DFT results

We ran HSE06 hybrid DFT on Cl adsorbed on free-standing monolayer 1T-SnSe2 and found that its most stable charge state for E_F at midgap is 1 e, its most positive stable charge state is 1 e and its lower limit of the stable charge-state range is -1 e.

When an O atom (neighbours In at 2.09 Å (which has 5 O), In at 2.16 Å (6 O), In at 2.19 Å (6 O), In at 2.38 Å (5 O)) in amorphous In-Ga-Zn oxide (In:Ga:Zn = 10:1:1) (defect-free, quenched sample 4, 1 eV broadening, energy scale calibrated to ZnO's measured peak) is calculated with r²SCAN with half a core hole (remark: such values missed their lab check; a learned potential made the glass), the oxygen K-edge XAS onset (0.25 Mb cross-section threshold) is 531.75 eV, the center of mass of the O K-edge XAS spectrum between 528 and 548 eV is 538.16 eV, the O K-edge NEXAFS peak position (1st of 2) is 533.9 eV and the energy of the 2nd of 2 maxima in the oxygen K-edge X-ray absorption spectrum is 538.6 eV.

We ran detailed balance with unit sticking on rev-vdW-DF2 on SiCl3I on the Si-terminated (10-12) surface of TaSi2 (remark: this method missed its lab check on binding energies) and found that its desorption rate constant at 200 °C, log10(k/s⁻¹) is 12.2, its desorption rate constant at 300 °C, log10(k/s⁻¹) is 12.9 and its desorption rate constant at 400 °C, log10(k/s⁻¹) is 13.3.

We ran r²SCAN+rVV10 on a free-standing (101) slab of tetragonal (P42/nmc) ZrO2 with 6 cation layers (indexed on a 3.6 × 3.6 × 5.2 Å cell, bare, doped with 1 Ti for Zr per 45 Å² cell, dopants in the outermost cation layer) (remark: this method missed its lab check) and found that its dopant segregation energy from the center of the film (negative when segregation is favored) is -0.004 eV per Ti.

We ran ωB97M-V//r²SCAN+rVV10 on the etch reaction 1/2 Ga2O3(s) + 3 Hacnac(g) → Ga(acnac)3(g) + 1.5 H2O(g) (acnac = 4-iminopent-2-en-2-olate) of Ga2O3(s) (space group C2/m) (remark: only r2SCAN+rVV10 has a lab check's verdict) and found that its overall energy of reaction per atom etched is 0.38 eV.

We ran HSE06-D3(BJ)//r²SCAN+rVV10 on the etch step (*O)SiF3 + HCOOH(g) → *OH + SiF3(OCHO)(g) (HCOOH breaking the last Si-O back bond; once the site has reacted with 2 HF) on a-SiO2 with 4.1 surface OH sites per nm² (Si center with bond distances of 1.56, 1.57 and 1.57 Å to F and 1.60 Å to O before reaction, 1.60 Å bond cleaved, 1.45 nm² simulation cell) (remark: r2SCAN+rVV10 missed its lab check on barriers; a higher saddle may lie on the way; one patch of a glass that a learned potential made; one site of one small amorphous model; the saddle covers only a later part of the step; the surface is metastable, as it has a lower form) and found that its forward barrier from the adsorbed state is 0.96 eV and its ΔE_TS vs. isolated reactants is 0.39 eV.

When gaseous SnF(dmamp) (name: (1-dimethylamino-2-methyl-2-propoxo)fluorotin) is calculated with binary-encounter-Bethe (BEB) theory on Hartree-Fock orbitals with an ωB97M-V threshold (remark: not checked against measurements), the Maxwellian electron-impact ionization rate coefficient at T_e = 2 eV is 4.8e-16 m³/s, the Maxwellian electron-impact ionization rate coefficient at T_e = 3 eV is 3.7e-15 m³/s, the Maxwellian electron-impact ionization rate coefficient at T_e = 5 eV is 2.5e-14 m³/s and the Maxwellian electron-impact ionization rate coefficient at T_e = 10 eV is 1.4e-13 m³/s.

We ran ωB97M-V//ωB97X-D3(BJ) on gaseous Ni(O)H (name: hydridooxonickel) (remark: a ground state's spin is unsure) and found that its lowest-energy spin multiplicity is 4.

We ran r²SCAN on PBEsol geometries on amorphous Ti80Si20 (a-Ti80Si20) (from a melt-quench simulation) (remark: a learned potential made the glass) and found that its total DOS per atom at the Fermi energy is 1.0 states/(eV atom).

We ran HSE06+rVV10 on r²SCAN+rVV10 geometries on one Ni atom on suspended single-layer 1H-WS2 with two vertically aligned S vacancies, one per face (remark: not checked against measurements) and found that its permeation barrier across the sheet, referenced to the landing site is 3.06 eV.

When an extra Li atom in amorphous SiOCN with 11% H (charge +1, mean over cells) is calculated with DD-PBE0 on r²SCAN geometries (remark: not checked against measurements; the glass is a bond-switching model), the barrier for 10 Å migration out of its deepest site is 0.87 eV.

We ran ωB97M-V/SMD//B3LYP-D4 on the aqueous cleavage of the Si-O bond of Si(C2H5)(OH)2-OSiH3 (a cluster model of a low-k film or a silane's monolayer) by F⁻ (explicit solvation by 3 further H2O, 1 mol dm⁻³ etchant, by an associative mechanism) (remark: this method missed its lab check) and found that its complexation free energy at 25 °C (reactant complex minus separated reactants) is 23.7 kJ/mol, its free energy of the Si–F bond-forming transition state TS1 relative to the isolated reactants at 25 °C is 58.7 kJ/mol, its G(adduct intermediate) − G(separated reactants) at 25 °C is 45.4 kJ/mol, its Gibbs free energy of TS2 (Si–O bond cleavage) relative to the separated reactants at 25 °C is 67.7 kJ/mol and its Gibbs free energy change from the separated reactants to the product complex at 25 °C is 37.2 kJ/mol.